First-principles data

| Compound | Symmetry | Case | Method | Remark | Result |
|---|---|---|---|---|---|
| amorphous In-Zn-O with In:Zn = 1:2 | - | Zn atom (neighbours O at 2.00, 2.02, 2.16, 2.25 and 2.25 Å; H at 1.77 Å; nearest metal Zn at 2.88 Å; 1.77 Å from the defect) at an O vacancy holding two H (charge +1; as two H on metals; the missing O was bonded to 2 In and 2 Zn; nearest metals Zn at 1.9 Å, In at 2.1 Å, In at 2.3 Å, Zn at 3.0 Å and Zn at 3.4 Å) | r²SCAN | a learned potential made the glass; this form is never the stable one in HSE06 | net s spin on the atom (in its PAW sphere) -0.004 electrons; net p spin on the atom (in its PAW sphere) 0.003 electrons; net d spin on the atom (in its PAW sphere) 0.061 electrons |
| 4H-silicon carbide | - | B_C center, 4H polytype, quasi-cubic (k) C site, neutral, 1 unpaired electron, averaged over directions | HSE06 (partly with r2SCAN force constants) + T-matrix and Boltzmann transport | the same calculation in r2SCAN missed its lab check; leaves out scattering by the defect's spin or reorientation; rough, as its electronic state depends on the k-points; the force constants are rough | lattice thermal conductivity at 300 K (1e17 defects/cm³) 469 W/(m K); lattice thermal conductivity at 300 K (1e18 defects/cm³) 450 W/(m K); lattice thermal conductivity at 300 K (1e19 defects/cm³) 353 W/(m K); lattice thermal conductivity at 300 K (1e20 defects/cm³) 178 W/(m K) |
| diamond (carbon) | - | Zn_i center, neutral, 1e20 defects/cm³ | r2SCAN + T-matrix and Boltzmann transport | this method missed its lab check | lattice thermal conductivity at 300 K (free paths limited by boundaries to 20 nm) 56.1 W/(m K); lattice thermal conductivity at 300 K (free paths limited by boundaries to 100 nm) 130 W/(m K); lattice thermal conductivity at 300 K (free paths limited by boundaries to 1000 nm) 217 W/(m K) |
| amorphous In-Ga-Zn-O (In:Ga:Zn = 3:1:2) | - | O atom (bonded to 1 In, 1 Ga and 1 Zn; 3.61 Å from the defect) at interstitial H (charge -1; as H on metal; nearest metals In at 1.7 Å, In at 3.1 Å, In at 3.3 Å, Ga at 3.6 Å and Zn at 3.7 Å) | LAK on r2SCAN geometries | such values missed their lab check; a learned potential made the glass; usually not the lowest form at this charge | quadrupole coupling C_Q of ¹⁷O 4.83 MHz |
| silicon | Fd-3m, no. 227 | O on an interstitial site at the Shockley partial with a 30° angle between Burgers vector and dislocation line, Burgers vector 1/6⟨112⟩, line along ⟨110⟩, glide plane (111), core structure: glide set, with its core atoms paired along the line, one defect per 15.4 Å of line | HSE06 on r2SCAN geometries | not checked against measurements | most stable charge state (at the core, Fermi level at mid-gap) 0.00 e; most stable charge state (in the bulk, Fermi level at mid-gap) 0.00 e |
| C replacing Si at the (011) twin boundary in NiSi with the MnP structure | - | one solute atom per 0.66 nm² | r²SCAN | not checked against measurements | segregation energy from a substitutional site in bulk NiSi (negative if bound) (most stable site) -0.35 eV |
| BCl3/a-SiO2 with 4.1 surface Si-CH3 groups per nm² | - | coverage 0.69 per nm², intact | r2SCAN+rVV10 | one small patch, and a learned potential made the glass; at best metastable, as a reacted form is lower in r2SCAN+rVV10 | shortest nonbonded distance from adsorbate Cl to surface O 3.16 Å; largest change in B-Cl bond length on adsorption 0.009 Å |
| aluminum phosphide | F-43m, no. 216 | screw-oriented perfect dislocation, Burgers vector 1/2⟨110⟩, line along ⟨110⟩, core structure: glide set, reconstructed with a double period, dipole array with cores 19 Å apart | dielectric-dependent r2SCAN hybrid on r2SCAN geometries | the same calculation in HSE06 missed its lab check | highest filled level above the bulk valence band (with a bulk gap of 2.58 eV) 0.34 eV; lowest empty level above the bulk valence band (with a bulk gap of 2.58 eV) 2.49 eV |
| vacuum-separated HfO2 (011) slab containing 4 cation planes and constructed from the non-centrosymmetric orthorhombic structure (space group Pca2_1) | - | polar axis c, 1×2 cell, with 1 × (O²⁻ added on the positive face and O²⁻ taken off on the negative face) per 74 Å² cell, faces named by its polarization as cut | HSE06 on r2SCAN+rVV10 geometries | not checked against measurements; the film left that phase as it relaxed, and what it became depends on the search | excess energy per surface area (mean of both faces, relative to the crystal) 1.419 J/m²; energy relative to the bulk monoclinic (P21/c) phase 894.7 meV per cation; energy change from the bare film (per pair of charges put on the faces, negative if favorable) -2.720 eV; vacuum level at the polarization's positive face minus that at its negative face 0.85 eV |
| amorphous In-Ga-Zn-O (In:Ga:Zn = 4:1:1) | - | O atom (bonded to 2 In and 2 Ga at 1.93 to 2.18 Å), defect-free, quenched sample 3 | HSE06 on r2SCAN geometries | such values missed their lab check; a learned potential made the glass | quadrupole coupling C_Q of ¹⁷O -3.50 MHz |
| amorphous Ga-Zn oxide (Ga:Zn = 1:1) | - | Ga atom (bonded to 5 O at 1.88 to 2.09 Å), defect-free, quenched sample 1 | LAK on r2SCAN geometries | such values missed their lab check; a learned potential made the glass | quadrupole coupling C_Q of ⁷¹Ga -22.8 MHz |
| bare Ru(0001) slab | - | reaction [C5H14NSi]* + HfCpCl3 → Cl* + [C5H14NSi]Hf(C5H5)Cl2* (HfCpCl3 = trichloro(cyclopentadienyl)hafnium) at a full inhibitor layer of (dimethylamino)trimethylsilane (bound by SiMe3(NMe2) → SiC5H14N* + ½ H2; 1.9 per nm²), 1.57 nm² cell, gas at 10 Pa | transition-state theory on rev-vdW-DF2//r2SCAN+rVV10 | not checked against measurements; an unconfirmed saddle; the product can fall back, so it assumes a further step that takes 1 s; with estimated vibrations | log10 of the net rate per site in s⁻¹, ignoring competing reactions (150 °C) -16.4; log10 of the net rate per site in s⁻¹, ignoring competing reactions (250 °C) -16.0; log10 of the net rate per site in s⁻¹, ignoring competing reactions (350 °C) -15.8 |
| PF3(ads) on β-Mo2N(001) (Mo/N-term.) | - | - | optB88-vdW//rev-vdW-DF2 | the same calculation in rev-vdW-DF2 missed its lab check; some starts fell apart, so it may be short-lived | adsorption energy (negative if bound) -1.49 eV; formation energy (against HF(g), PH3(g) and H2(g)) -3.03 eV |
| Lu,Ta-codoped polar orthorhombic HfO2 (Pca2₁) with 6.25% Lu and 6.25% Ta on the cation sites | - | stress-free, one quasi-random Hf28Lu2Ta2O64 cell, uniform polarization reversal with the polar and spacer layers swapping roles | r²SCAN | not checked against measurements | energy of the reversed state relative to the start, with the dopants left in place -1.3 meV per formula unit; spontaneous polarization (half the charge switched along c) 52.0 μC/cm² |
| HN(CH3)2 adsorbed on Al/Ir-terminated IrAl(110) | - | - | RPBE//rev-vdW-DF2 | the same calculation in rev-vdW-DF2 missed its lab check on binding energies | harmonic free energy of adsorption at 10 Pa (200 °C) 0.83 eV; harmonic free energy of adsorption at 10 Pa (300 °C) 1.08 eV; harmonic free energy of adsorption at 10 Pa (400 °C) 1.33 eV |
| Ni atom dissolved interstitially in amorphous Al2O3 | - | charge +1, mean over cells | DD-PBE0 on r2SCAN geometries | not checked against measurements; a learned potential made the glass; a lower path may be missing | barrier to migrate 10 Å from its lowest site 2.28 eV |
| gaseous Mo(CO)(N2) | - | name: carbonyl(dinitrogen)molybdenum | ωB97M-V//ωB97X-D3(BJ) | a ground state's spin is unsure; spin-contaminated | change in the anion's energy on relaxing from the neutral's geometry -0.15 eV |
| SiH4 adsorbed on bare β-Si3N4(10-10) | - | coverage 0.76 per nm², intact | r2SCAN+rVV10 | at best metastable, as a reacted form is lower in r2SCAN+rVV10 | shortest bond from adsorbate H to surface Si 1.76 Å; largest change in Si-H bond length on adsorption 0.080 Å |
| gaseous GeH2 | - | name: germylene | B2GP-PLYP-D3(BJ)//ωB97X-D3(BJ) | not checked against measurements | adiabatic ionization energy (the cation is in loosely held pieces) 8.74 eV; vertical electron affinity 0.99 eV; adiabatic electron affinity 1.02 eV; anion vertical detachment energy 1.01 eV |
| amorphous In-Zn-O with In:Zn = 1:5 | - | Zn atom (bonded to 4 O at 1.91 to 1.99 Å), defect-free, quenched sample 1 | LAK on r2SCAN geometries | such values missed their lab check; a learned potential made the glass | quadrupole coupling C_Q of ⁶⁷Zn 14.4 MHz |
| beryllium- and titanium-codoped wurtzite AlN, with 12.5% and 12.5% of cation sites occupied, respectively | - | stress-free, one quasi-random Al36Be6Ti6N48 cell, single domain | HSE06 | the same calculation in r2SCAN+rVV10 missed its lab check | piezoelectric constant d33 11.0 pm/V; piezoelectric constant d31 -3.7 pm/V; piezoelectric constant d15 -1.5 pm/V; piezoelectric constant d33,f of a clamped film (along c) 7.68 pm/V |
| an O vacancy with added H near the interface of amorphous HfO2 on amorphous SiO2 | - | 1.2 Å into the amorphous HfO2 from interface 1 | HISS | one site in one model; a nearby site is lower; a lower state of another sort isn't counted; a lower structure may be missing; the passivant doesn't stay bonded at the defect; not checked against measurements | binding energy (positive if bound) relative to a free H atom (charge +2 before and after) 1.28 eV |
| (Y, H) co-doped anatase TiO2 (1 Y_Ti + 1 H_i in 16 f.u.) | - | lowest arrangement found, stress-free, space group Pm, the ideal anatase cell's axes a ≤ b, single domain at 0 K and fixed strain | PBEsol | the same calculation in r2SCAN+rVV10 missed its lab check | mean static permittivity 48.5; static permittivity along a 60.6; static permittivity along b 56.3; static permittivity along c 28.8 |
| electron-induced dipolar dissociation of gaseous IrOI into O⁻ and IrI⁺ | - | - | ωB97M-V//ωB97X-D3(BJ) | not checked against measurements; unsure, as CCSD(T) disagrees; a ground state's spin is unsure; spin-contaminated | thermochemical threshold energy at 0 K 11.78 eV |
| gaseous SiH2(OH)2 | - | name: dihydroxysilane | PBE0-D3(BJ)//ωB97X-D3(BJ) | not checked against measurements | vertical ionization energy 11.32 eV; adiabatic ionization energy 10.38 eV |
| a-TiO2 slab with 4.1 surface OH per nm² | - | reaction O-H* + HfCl4 → O-HfCl3* + HCl at a full inhibitor layer of pyridine (bound by pyridine + H* → C5H6N*; 1.4 per nm²), less one molecule per cell,, 1.46 nm² cell | optB88-vdW//r2SCAN+rVV10 | not checked against measurements; one patch of a glass that a learned potential made | transition-state energy (relative to the separated reactants) -0.92 eV; activation barrier (from the adsorbed state) 1.37 eV; shift of the transition-state energy by the inhibitor (inhibited less uninhibited surface, each at its best site) 0.46 eV; reaction energy (from the separated reactants to the adsorbed products) -1.17 eV; reaction energy (from the separated reactants to the separated products) -0.78 eV |
| one Bi atom on a free-standing trigonal-prismatic (1H) NbS2 monolayer missing one S atom from its upper face | - | where it lands from below | rev-vdW-DF2 | - | Bader charge of Bi 0.92 e; Hirshfeld moment of Bi 0.00 μB; net spin moment 0 μB; shortest Bi-S distance 2.63 Å; shortest Bi-Nb distance 3.10 Å |
| Heusler MgNi2In | Fm-3m, no. 225 | - | r2SCAN + Boltzmann transport with electron-phonon scattering | this method missed its lab check | phonon-limited resistivity at 295 K 6.35 μΩ cm; electron mean free path at 295 K, as ρλ over the phonon-limited resistivity 11.9 nm |
| bare Mo(110) slab | - | reaction HexSH → C6H13* + S* + H* (in which further bonds part too; HexSH = hexanethiol), 1.12 nm² cell, gas at 10 Pa | transition-state theory on optB88-vdW//r2SCAN+rVV10 | r2SCAN+rVV10 missed its lab check on sticking probabilities; crowded by its periodic images; with estimated vibrations | log10 of the rate constant of the reaction from the adsorbed state in s⁻¹ (250 °C) 4.8 |
| otherwise bare Si(001)-(2×1) with one Ge atom immediately beneath the site | - | reaction SiH2* → SiH* + H* (decomposition of an adsorbed fragment; the group's H moves to a surface Si atom that is two bonds from its site) bridging the two atoms of one dimer (Si and Si), 2.36 nm² cell | transition-state theory on RPBE//r2SCAN+rVV10 | r2SCAN+rVV10 missed its lab check on barriers; the path was followed in a higher electronic state | log10 of the rate constant of crossing the barrier in s⁻¹ (400 °C) 5.9; log10 of the rate constant of crossing the barrier in s⁻¹ (600 °C) 7.6; log10 of the rate constant of crossing the barrier in s⁻¹ (800 °C) 8.6; log10 of the rate constant of crossing the barrier in s⁻¹ (1000 °C) 9.3 |
| amorphous Ga-Zn oxide (Ga:Zn = 2:1) | - | Ga atom (bonded to 4 O and 1 H; to 4 O without the defect; 1.87 Å from the defect) at an O vacancy holding two H (charge 0; as two H on metals; the missing O was bonded to 3 Ga; nearest metals Ga at 1.6 Å, Ga at 2.2 Å, Ga at 3.1 Å, Zn at 3.2 Å and Ga at 3.3 Å) | HSE06 on r2SCAN geometries | such values missed their lab check; a learned potential made the glass; the sign means little, as η is near 1 | quadrupole coupling C_Q of ⁷¹Ga -27.6 MHz |
| the gas-phase dissociative ionization e⁻ + H2NCH2CH2NH2 → NH2CH2CH2⁺ (rearranged) + NH2 + 2 e⁻ | - | parent molecule: ethylenediamine | CCSD(T)//ωB97X-D3(BJ) | - | thermochemical threshold energy at 0 K 8.90 eV |